Calculated properties

Within TPSS, hexagonal moly disilicide (under biaxial strain of +1.2% in the (0001) plane) (remark: doubtful: the gap is so narrow that the bands may be crossed or inverted) is found to have a computed Eg (direct) of 0.500 eV.